First-principles data

ordered InP0.5Sb0.5 (P-4m2) by r2SCAN (remark: without LO-TO splitting) => highest zone-center phonon 279 cm⁻¹
Zn2SnGeN4 (Pc), uniaxial [100] strain of +2%, laterally clamped by PBEsol => mean distance to the nearest neighbour 1.958 Å, shortest distance from Ge to its first shell of neighbours 1.880 Å, longest distance from Ge to its first shell of neighbours 1.910 Å
CdCN2 (R-3m) by r2SCAN (remark: without LO-TO splitting) => highest zone-center phonon 2074 cm⁻¹
dicalcium germanate (P21/c) by RPBE => computed band gap 4.26 eV